Calculations on a (10$\bar{1}$0) slab of MgYRh (space group P$\bar{6}$2m) (12.5 Å film) with optB88-vdW yield a workfunction of 3.17 eV.
With LDA, we obtain for MgCdZnTe3 (space group Imm2) a theoretical direct gap E$_g$,dir of 1.044 eV.
Calculations on a (110) slab of Y$_3$Ru$_2$Zn (space group P4/mmm) (7.2 Å film) with HSEsol yield a theoretical E$_g$ of 0.00 eV.
Calculations on a (100) slab of CaTiF$_6$ (space group C2/m) (4.1 Å film) with r²SCAN+rVV10 yield an ionization energy of 9.42 eV.
Calculations on a neutral vacant Sn site in Na$_2$MnSnSe$_4$ (space group I$\bar{4}$) (32-atom cell, from the pure elements) with PBEsol yield a formation enthalpy of 2.58 eV.
With PBEsol, we obtain for Ba3Cu2O6 (space group I4/mmm) a lowest zone-centre optic mode frequency (negative when imaginary) of 65.91 cm-1.
With r²SCAN, we obtain for a (11$\bar{2}$0) slab of Mg$_2$Pb$_3$S$_3$Se$_2$ (space group R$\bar{3}$m) (4.0 Å film) an E$_{surf}$ of 0.22 J m⁻².
In experiments on TeO2 (P41212), the shear modulus is 19 GPa (paratellurite, 298 K, isotropic average), the Young's modulus is 45 GPa, the C11 is 56 GPa (paratellurite, single crystal, 293 K), the C12 is 51.6 GPa, the C13 is 21.8 GPa (single crystal) and the C33 is 108.5 GPa. With MACE-MPA-0 (machine-learned potential), we obtain for α-TeO2 (space group P41212) an arithmetic mean of the Voigt and Reuss shear moduli of 23.70 GPa, a Young's modulus (Voigt–Reuss–Hill average) of 57.99 GPa, a C$_{11}$ of 47.99 GPa, a C$_{12}$ of 32.63 GPa, a C$_{13}$ of 20.44 GPa and a C$_{33}$ of 72.35 GPa.
Calculations on a (11$\bar{2}$0) slab of Ru$_5$RhPt$_2$ (space group P3m1) (4.1 Å film) with r²SCAN+SOC yield a workfunction of 4.72 eV.
With PBEsol, we obtain for Ni substituting for Co in Sc3CoAl5 (space group Amm2) (1 in 4) an energy of substitution of -0.35 eV.
With PET-MAD-S 1.6 (machine-learned potential), we obtain for a neutral vacant Ba site (site 1 of 3) in Ba$_2$Rh (space group P$\bar{3}$m1) (36-atom cell, Ba-rich) a formation enthalpy of 2.40 eV.
Calculations on the neutral Se self-interstitial in Cr$_3$GaTiSe$_8$ (space group R3m) (26-atom cell, from the pure elements) with r²SCAN yield a formation enthalpy of 2.12 eV.
Calculations on an In substitutional on Sn in KSn$_2$I$_5$ (space group Fmmm) (1 in 8) with r²SCAN yield a cell length c of 15.72 Å, a mean distance between the dopant and its 8 nearest neighbours of 3.396 Å and a ΔV$_{atom}$/V$_{atom}$ of 0.045 %.
Calculations on a (10$\bar{1}$0) slab of Y$_3$NiGa$_3$Sn$_2$ (space group P$\bar{6}$2m) (18.7 Å film) with HSE06 (remark: doubtful: it includes the strain energy of another functional's geometry) yield an E$_{surf}$ of 0.85 J m⁻².
With PBEsol+DMFT, we obtain for Rb2Cu2Mn2TeS3 (space group C2) (remark: not the ground state) a largest long-lived d-shell local moment in the paramagnetic state of 4.720 Bohr magnetons and a largest instantaneous d-shell moment m$_{inst}$ of 4.750 Bohr magnetons.
With PBEsol, we obtain for a Rh substitutional on Ir in CrFe$_4$Ir (space group F$\bar{4}$3m) (1 in 4) (remark: doubtful) a density of electronic states g(E) within roughly 0.4 eV on either side of the Fermi level of 0.932 states/eV per atom, a near-E$_F$ spin polarization of 8.66 %, a total magnetic moment per cell of 21.59 Bohr magnetons and a largest on-site spin moment of 2.040 Bohr magnetons.
Calculations on a (110) slab of NbAu$_2$Zn$_3$ (space group P4/mmm) (8.1 Å film) with PBEsol yield a workfunction of 4.53 eV.
Calculations on a neutral vacant Ag site in Nb$_3$Mo$_3$AgAl (space group R3) (32-atom cell, from the pure elements) with PBEsol yield a formation enthalpy of 2.24 eV.
Calculations on MgZn2HgSTe3 (space group Amm2) with TASK yield a hole effective mass m$_h$* harmonically averaged over directions of 0.278 mₑ.
With PBEsol+DMFT, we obtain for SrRhCoAs$_2$ (space group I$\bar{4}$m2) a largest long-lived d-shell local moment in the paramagnetic state of 0.359 Bohr magnetons, a largest instantaneous d-shell moment m$_{inst}$ of 1.468 Bohr magnetons and a quasi-particle mass in units of the bare band mass of 1.340.
With SOGGA, we obtain for ordered Cd$_{0.75}$Zn$_{0.25}$Te (space group Pmc2$_1$) a conduction-band effective mass of 0.06 mₑ.
With HSE06, we obtain for a (010) slab of ordered Ga$_{0.4}$Al$_{0.6}$As$_{0.6}$Sb$_{0.4}$ (space group Imm2) (8.3 Å film) an ionization energy of 5.18 eV.
With PET-MAD-S 1.6 (machine-learned potential), we obtain for Ca4Ir2Rh2AlGa (space group C2) an average volume per atom of 20.4 Å³/atom.
With MACE-MPA-0 (machine-learned potential), we obtain for VZn$_3$Pt$_5$ (space group Imm2) an incompressibility of 177 GPa.
With HSE06, we obtain for a (100) slab of Rh$_3$Sn$_4$ (space group C2/m) (12.5 Å film) (remark: doubtful: it includes the strain energy of another functional's geometry) an E$_{surf}$ of 1.53 J m⁻².
Calculations on Ti$_2$NbRu$_3$ (space group P4/mmm) with HSE06 yield an incompressibility of 252 GPa.
Calculations on Pu3Si2 (space group P4/mbm) with PBEsol yield a density of electronic states g(E) within roughly 0.4 eV on either side of the Fermi level of 3.042 states/eV per atom, a near-E$_F$ spin polarization of 75.54 % and a largest on-site spin moment of 4.912 Bohr magnetons.
With SevenNet-l3i5 (machine-learned potential), we obtain for a (0001) slab of Co$_2$Si$_3$ (space group P$\bar{3}$m1) (18.5 Å film) an E$_{surf}$ of 1.13 J m⁻².
With r²SCAN+SOC, we obtain for the (110) surface of TlInF3 (space group C2/m) (4.2 Å film) an ionization energy of 6.69 eV.
With HSE06, we obtain for K$_2$TlSbCl$_6$ (space group R3) a theoretical widest band gap in the vicinity of the Fermi level of 3.195 eV and a theoretical E$_{LUMO}$ − E$_{HOMO}$ of 3.195 eV.
Calculations on a (10$\bar{1}$0) slab of MgSn$_5$ (space group P$\bar{6}$2m) (9.8 Å film) with HSE06 yield a workfunction of 3.96 eV.
Calculations on a neutral Cu-on-Ni antisite in BaNiCu2 (space group R3m) (32-atom cell, from the pure elements) with PBEsol yield a formation enthalpy of 0.00 eV.